DFT results

* LiSr2Ni16 (No. 160): DFT-r2SCAN ρ 7.61 g/cm³, formation energy ΔEcp relative to the most competing phases 25 meV/atom, cohesive energy 4.18 eV/atom, Fermi-level density of states 0.90 per eV per atom
* rhombohedral RbNdO2(0001) with a 1T'-MoTe2(001) overlayer: r2SCAN+rVV10 (remark: this method failed a lab check: work of separation) work of interfacial separation 0.415 J m⁻²
* rhombohedral Sb2Te2Se(0001) grown on tetragonal Tb2O2Te(101): r2SCAN+rVV10 with HSE06 band edges (remark: 4f levels left out) hole barrier from Sb2Te2Se into Tb2O2Te -0.260 eV, electron barrier from Tb2O2Te into Sb2Te2Se -1.82 eV
* SrIn (No. 221): DFT-r2SCAN ρ 5.03 g/cm³, formation energy ΔEcp relative to the most competing phases 24 meV/atom, cohesive energy 2.64 eV/atom, Fermi-level density of states 0.51 per eV per atom